| Crystal | Space group | System | Functional | Remark | Result |
|---|---|---|---|---|---|
| CrCoAs | P4/nmm | +4.5% biaxial strain in the (001) plane | DFT-PBEsol | - | density of states within about 0.2 eV of the Fermi level 1.150 states/eV per atom; spin polarisation near the Fermi level 63.13 %; largest spin moment on one atom 2.024 μB |
| Bi2RuFeO6 | R3 | (0001) plane strained biaxially by +2.4%, remaining dimensions unchanged | DFT-PBE | not the ground state | density of states within about 0.2 eV of the Fermi level 0.727 states/eV per atom; largest spin moment on one atom 3.452 μB; energy relative to the unstrained cell 14.27 meV/atom; mean in-plane stress, positive in tension 6.634 GPa |